DFT results

With r2SCAN+D3(BJ), we obtain for Mo4S5Se3 (P3m1, no. 156) ((0001) biaxial strain, ε = -1%) a volume of 19 Å³/atom.